According to r2SCAN meta-GGA, Rh₃V₂ (space group Immm, No. 71) has a mean Bader basin volume (V) of 9.5 Å³ and a mean Bader basin volume (Rh) of 16.2 Å³.

According to r2SCAN meta-GGA, La2IrAuC (space group P4/mmm) has a mean Bader basin volume (La) of 21.6 Å³, a mean Bader basin volume (Ir) of 25.4 Å³, a mean Bader basin volume (Au) of 31.2 Å³ and a mean Bader basin volume (C) of 11.8 Å³.

According to r2SCAN meta-GGA, CuLa₈Zn₂ (space group C2/m, No. 12) has a mean Bader basin volume (La) of 30.5 Å³, a mean Bader basin volume (Cu) of 28.8 Å³ and a mean Bader basin volume (Zn) of 30.5 Å³.

At the r2SCAN meta-GGA level, FeHf₂Zr (space group Cmcm, No. 63) shows a mean Bader basin volume (Hf) of 19.5 Å³, a mean Bader basin volume (Zr) of 18.5 Å³ and a mean Bader basin volume (Fe) of 21.2 Å³.

At the r2SCAN meta-GGA level, Pd₅Pt (space group C2/m, No. 12) shows a mean Bader basin volume (Pd) of 14.6 Å³ and a mean Bader basin volume (Pt) of 16.9 Å³.

According to r2SCAN meta-GGA, Zr6Ga3C2N (space group C2/m) has a mean Bader basin volume (Zr) of 13.9 Å³, a mean Bader basin volume (Ga) of 24.6 Å³, a mean Bader basin volume (C) of 14.4 Å³ and a mean Bader basin volume (N) of 12.7 Å³.

At the r²SCAN+rVV10 level, K₅NaP₂ (space group P6₃/mmc, No. 194) shows a mean Bader basin volume (K) of 27.1 Å³, a mean Bader basin volume (Na) of 13.9 Å³ and a mean Bader basin volume (P) of 64.2 Å³.

At the r2SCAN meta-GGA level, FeInPd₄ (space group C2/m, No. 12) shows a mean Bader basin volume (Fe) of 11.5 Å³, a mean Bader basin volume (Pd) of 16.5 Å³ and a mean Bader basin volume (In) of 14.4 Å³.

At the r2SCAN meta-GGA level, AsTiY (space group P4/nmm, No. 129) shows a mean Bader basin volume (Y) of 17.5 Å³, a mean Bader basin volume (Ti) of 14.2 Å³ and a mean Bader basin volume (As) of 28.7 Å³.

At the r²SCAN+rVV10 level, BaP₂Sn (space group C2/c, No. 15) shows a mean Bader basin volume (Ba) of 28.1 Å³, a mean Bader basin volume (Sn) of 21.7 Å³ and a mean Bader basin volume (P) of 32.9 Å³.

According to r2SCAN meta-GGA, TeY₇ (space group Cmcm, No. 63) has a mean Bader basin volume (Y) of 30.6 Å³ and a mean Bader basin volume (Te) of 39.8 Å³.

At the r2SCAN meta-GGA level, CuZnZr₂ (space group P4/mmm, No. 123) shows a mean Bader basin volume (Zr) of 16.4 Å³, a mean Bader basin volume (Cu) of 18.8 Å³ and a mean Bader basin volume (Zn) of 19.6 Å³.

At the r2SCAN meta-GGA level, Cu5SnP (space group P4/mmm) shows a mean Bader basin volume (Cu) of 12.5 Å³, a mean Bader basin volume (Sn) of 18.6 Å³ and a mean Bader basin volume (P) of 15.7 Å³.

According to r2SCAN meta-GGA, AcBrCN₂ (space group P2₁/m, No. 11) has a mean Bader basin volume (Ac) of 22.6 Å³, a mean Bader basin volume (C) of 6.0 Å³, a mean Bader basin volume (N) of 16.3 Å³ and a mean Bader basin volume (Br) of 30.9 Å³.

According to r2SCAN meta-GGA, As₂ScZr₂ (space group P4/mbm, No. 127) has a mean Bader basin volume (Sc) of 13.0 Å³, a mean Bader basin volume (Zr) of 17.3 Å³ and a mean Bader basin volume (As) of 24.9 Å³.

At the r²SCAN+rVV10 level, C₂H₈N₂ (space group P2₁/c, No. 14) shows a mean Bader basin volume (C) of 7.3 Å³, a mean Bader basin volume (H) of 4.8 Å³ and a mean Bader basin volume (N) of 14.6 Å³.

At the r2SCAN meta-GGA level, Cu5Al3 (space group Cmmm) shows a mean Bader basin volume (Cu) of 15.5 Å³ and a mean Bader basin volume (Al) of 7.4 Å³.

At the r²SCAN+rVV10 level, Ba₅Bi₂Ge (space group Pnma, No. 62) shows a mean Bader basin volume (Ba) of 33.1 Å³, a mean Bader basin volume (Ge) of 49.2 Å³ and a mean Bader basin volume (Bi) of 59.8 Å³.

At the r2SCAN meta-GGA level, Cu11P3 (space group Amm2) shows a mean Bader basin volume (Cu) of 10.8 Å³ and a mean Bader basin volume (P) of 15.3 Å³.

At the r2SCAN meta-GGA level, CoCrTi (space group Imma, No. 74) shows a mean Bader basin volume (Ti) of 10.5 Å³, a mean Bader basin volume (Cr) of 13.2 Å³ and a mean Bader basin volume (Co) of 15.2 Å³.

At the r2SCAN meta-GGA level, F₆PbRb₂ (space group P-3m1, No. 164) shows a mean Bader basin volume (Rb) of 24.8 Å³, a mean Bader basin volume (Pb) of 12.9 Å³ and a mean Bader basin volume (F) of 15.8 Å³.

At the r2SCAN meta-GGA level, Al₂Au₃Sc (space group P6₃/mmc, No. 194) shows a mean Bader basin volume (Sc) of 11.4 Å³, a mean Bader basin volume (Au) of 25.9 Å³ and a mean Bader basin volume (Al) of 8.2 Å³.

According to r2SCAN meta-GGA, FeGaSc (space group Imma, No. 74) has a mean Bader basin volume (Sc) of 11.7 Å³, a mean Bader basin volume (Fe) of 16.9 Å³ and a mean Bader basin volume (Ga) of 18.8 Å³.

At the r2SCAN meta-GGA level, AuLa₃ (space group Pnma, No. 62) shows a mean Bader basin volume (La) of 33.0 Å³ and a mean Bader basin volume (Au) of 36.3 Å³.